Calculated properties

Within PW91, Cu3TeS3Cl (R3m, No. 160) (-1.6% (10-10) biaxial strain) (remark: doubtful) is found to have a directionally averaged hole effective mass (harmonic mean) of 0.771 m₀.

Within GLLB-SC, Cd3ZnSe4 (P3m1, No. 156) is found to have a directionally averaged hole effective mass (harmonic mean) of 0.272 m₀.

WO3 (Cmcm, No. 63) (-3% uniaxial deformation along [100], cell otherwise fixed) was studied in r2SCAN (remark: doubtful), where its directionally averaged hole effective mass (harmonic mean) equals 1.556 m₀.

Within PBE, CsCuTiN2 (P-4m2, No. 115) is found to have a directionally averaged hole effective mass (harmonic mean) of 0.845 m₀.

Within PBE, GeSiO4 (P2_1/c, No. 14) is found to have a directionally averaged hole effective mass (harmonic mean) of 1.341 m₀.

Within r2SCAN, Mg3ZnO4 (Pm-3m, No. 221) ([001]–[110] shear strain: +1.5%) (remark: doubtful) is found to have a directionally averaged hole effective mass (harmonic mean) of 0.945 m₀.

Within r2SCAN, Ga2Al2GeO8 (C2/m, No. 12) is found to have a directionally averaged hole effective mass (harmonic mean) of 3.682 m₀.

SrAgSH (P4/nmm, No. 129) (using the SrAgSF cell parameters) was studied in BLYP, where its directionally averaged hole effective mass (harmonic mean) equals 0.957 m₀.

Within RPBE, Ge3Si3N8 (R-3m, No. 166) (+1.5% (0001) biaxial strain) is found to have a directionally averaged hole effective mass (harmonic mean) of 0.834 m₀.

InScAlN3 (P2_1, No. 4) was studied in PBEsol (remark: doubtful), where its directionally averaged hole effective mass (harmonic mean) equals 1.753 m₀.

LiAgF2 (Cm) (-2.4% uniaxial strain along [100]) was studied in AM05 (remark: doubtful), where its directionally averaged hole effective mass (harmonic mean) equals 4.103 m₀.

Within LDA, SrLaGaO4 (I4mm, No. 107) ([110] axis strained uniaxially by +1%) is found to have a directionally averaged hole effective mass (harmonic mean) of 2.186 m₀.